r2SCAN+rVV10 gives a surface Mo atom (bonded to 10 Mo, and to O of the adsorbate; level with the adsorbate-free surface's top heavy atom) beside intact adsorbed MoO2Cl2 on clean Mo(110) (surface coverage 0.89 nm⁻²) (remark: partly dissociated, with a bond stretched by over 18%; at best metastable, as a reacted form is lower) a length of the shortest molybdenum–molybdenum bond of 2.63 angstrom, a max. Mo-Mo bond distance of 3.19 angstrom and a surface–adsorbate Mo–O bond length of 2.09 angstrom.